Simulation summary

InGa₃Sb₃As [Amm2, #38], neutral vacant Sb site (next to 2 Ga and 2 In), 32-atom cell by HSE06 (remark: doubtful) → net spin magnetization integrated over the cell 0.250 Bohr magnetons, maximum local spin moment 0.015 Bohr magnetons
calcite-type FeBO₃ [R3̄c, #167], substitutional Zn impurity at the Fe site, 1 in 8 by PBEsol+U → net spin magnetization integrated over the cell 3.999 Bohr magnetons, maximum local spin moment 4.268 Bohr magnetons
LuSc₂F₉ [Cmmm, #65], neutral vacant F site (site 3 of 4), 24-atom cell by r²SCAN → net spin magnetization integrated over the cell 1 Bohr magnetons, maximum local spin moment 0.127 Bohr magnetons
CdGe₂I₆ [P3̄m1, #164], substitutional Sb impurity at the Ge site, 1 in 8 by PBEsol (remark: doubtful: the moment doesn't fit the electron count, so bands are partly filled on this k-mesh) → net spin magnetization integrated over the cell 0.620 Bohr magnetons, maximum local spin moment 0.165 Bohr magnetons